- freestanding GeO2 thin film with (001) surfaces and 6 cation layers derived from the orthorhombic α-PbO2-type structure (Pbcn), indexed on a 4.3 × 5.3 × 4.8 Å cell, 2×1 cell, with 5 H2O taken up on each face per 46 Å² cell: LDA on r²SCAN+rVV10 geometries (remark: not checked against measurements) energy above the bulk rutile polymorph (P42/mnm) plus free H2O at 0 K -240.5 meV per cation, energy of the bulk counterpart above bulk rutile (P42/mnm) 91.3 meV per cation